DFT results

Ge4PrRh6 (P-6m2) / DFT-r2SCAN (remark: 4f moments left out) / net magnetic moment: 0.0 μB per atom
HfNTiZn (P6_3mc) / DFT-r2SCAN / width of the hyperbolic range of photon energy: 0.00 eV / chroma C*: 2 / lightness L*: 76.6 / redness a*: 2 / yellowness b*: -1 / least plasma energy over polarisations: 2.60 eV
Pb2O3 (P21/c), (10-2) surface / DFT-r2SCAN / surface energy: 0.5 J/m²
Mn2Co3Ga (Cmmm) / DFT-r2SCAN / bulk modulus: 165 GPa
Li3Nb3O12Te (P1) / DD-r2SCANH with spin-orbit coupling / calculated band gap: 4.7 eV
ScAuAl2 (Cmcm) / r2SCAN, from the optical spectrum / plasma energy of the free electrons: 3.62 eV
InN3Ti4 (P6_3/mmc) / phonons alone in r2SCAN, at 300 K / mean free path of electrons at 300 K in r2SCAN, with any correction for spin-orbit coupling: 8.2 nm / phonon-limited resistivity at 300 K in r2SCAN, with any correction for spin-orbit coupling: 64.51 μΩ cm
hexagonal gallium mononitride / DFT-PBEsol / net magnetic moment: 0.0 μB per atom
O5PaV(001) surface (Pbcm) / r2SCAN+rVV10 / surface energy: 1.1 J/m²
Ga9Ni2Sc3 (Immm) / r2SCAN, from the optical spectrum / plasma energy of the free electrons: 3.77 eV
beta-Mn-type Co2Mo3N(110) surface / DFT-r2SCAN / surface energy: 2.7 J/m²
Na4Sr2SiAs4 (Cc) / DFT-HSE06 / calculated least direct gap: 1.26 eV / calculated band gap with spin-orbit coupling: 1.21 eV / density: 3.37 g/cm³ / energy above competing phases: -13 meV/atom